gaseous MoOF3 by PBE0-D3(BJ) -> dipole moment 1.33 D, HOMO energy -7.37 eV, calculated HOMO-LUMO gap 3.67 eV, zero-point energy 23.8 kJ/mol, standard entropy at 298 K 349 J/(mol K), harmonic wavenumber of the strongest infrared band 688 cm-1
isolated Na⁰–S⁰ atom pair, most stable electronic state found, plus sign indicates excess positive charge on the S side by scalar-relativistic r2SCAN -> dipole moment (0.9 Å apart) -2.32 D, dipole moment (1 Å apart) -2.29 D, dipole moment (1.1 Å apart) -2.46 D, dipole moment (1.2 Å apart) -2.97 D, dipole moment (1.3 Å apart) -3.84 D, dipole moment (1.4 Å apart) -4.84 D
gaseous BiH2(NEtMe) by PBE0-D3(BJ) -> dipole moment 0.98 D, HOMO energy -6.13 eV, calculated HOMO-LUMO gap 5.44 eV, zero-point energy 321.0 kJ/mol, standard entropy at 298 K 382 J/(mol K), harmonic wavenumber of the strongest infrared band 1741 cm-1
gaseous Co(tBu-dad)2, from the crystal with space group P212121, 4 formula units per primitive cell by rev-vdW-DF2 -> dipole moment 0.01 D, mean Co-N bond length 1.891 Å